{"formula": "NaH2SI", "sg": "Pmma, orthorhombic", "xc": "r2SCAN+SOC", "formation energy [eV/atom]": -0.7}
{"formula": "BaLaZn2Si2 (barium lanthanum zinc silicide)", "sg": "P-3m1, trigonal", "xc": "WC", "density of states within about 0.2 eV of the Fermi level [states/eV per atom]": 0.619}
{"formula": "RuIrMn2Y2Ge4", "sg": "C222, orthorhombic", "xc": "HSE12", "volume [Å³/atom]": 18}
{"formula": "ordered MgTe0.25Se0.75", "sg": "P63mc, hexagonal", "xc": "DFT-r2SCAN", "highest zone-centre vibration of the computed cell [cm⁻¹]": 302.5, "energy of mixing from MgTe and MgSe in the P63mc structure [meV/atom]": 10.92}
{"formula": "La2CuSi (lanthanum copper silicide)", "sg": "Amm2, orthorhombic", "xc": "N12", "formation energy [eV/atom]": -0.5}
{"formula": "LiKO (lithium potassium oxide)", "sg": "R3m, rhombohedral", "xc": "MACE-MPA-0 (machine-learned potential)", "remark": "without LO-TO splitting", "highest zone-center phonon frequency [cm-1]": 469}
{"formula": "Ti-Hf-Ga compound Ti2HfGa5", "sg": "I4mm, tetragonal", "case": "on the lattice of Sc2HfGa5", "xc": "DFT-r2SCAN", "calculated band gap [eV]": 0.0}
{"formula": "Sr-Al compound Sr3Al", "sg": "P4/mmm, tetragonal", "xc": "DFT-PBEsol", "bulk modulus [GPa]": 18}